Calculated properties

When oxygen interstitial embedded in the layer of an unsupported 2H-MoS2 monolayer is calculated with dielectric-dependent range-separated hybrid r2SCAN (remark: a charge is only barely stable), the preferred charge state when the Fermi level lies at the middle of the band gap is 0.00 e, the highest stable charge state is 1 e and the lowest thermodynamically stable charge state is -1 e.

When substitutional OH on the Se site in a freestanding 2H-WSe2 monolayer is calculated with rev-vdW-DF2, the preferred charge state when the Fermi level lies at the middle of the band gap is 1 e.